Compound	Case	Method	Wiberg bond index (WBI) for the Sn-O bond to the departing group	IAO atomic charge at the Sn centre [e]	q_IAO(leaving O) [e]
TS-2 of aqueous H₂O₂ attack, O–O bond preserved, cleaving the Sn–O bond in Sn(OH)₂F-OSn(OH)₃, a SnO₂ cluster model	3 further explicit waters, etchant at 1 mol/L, a path on which the metal first binds the new group; at this point: H transfer	ωB97M-V/SMD//B3LYP-D4	0.44	1.99	-0.86